The (101) surface plane of Rb2VF2Br4 (space group No. 139) (slab thickness = 11.6 Å) was studied in r2SCAN, where its surface energy σ equals 0.07 J m⁻².
Within PET-OMat-S (machine-learned potential), the (10-10) surface plane of Mg6In2Ga (space group No. 189) (slab thickness = 20.8 Å) is found to have a surface energy σ of 0.57 J m⁻².
The (11-20) surface of HfTaSi2C4 (space group P3m1) (4.9 Å film) was studied in HSE06 (remark: doubtful: it includes the strain energy of another functional's geometry), where its surface energy σ equals 1.97 J m⁻².
Within PBEsol, the (101) surface plane of Hf5AlPb2 (space group No. 140) (slab thickness = 4.9 Å) is found to have a surface energy σ of 1.54 J m⁻².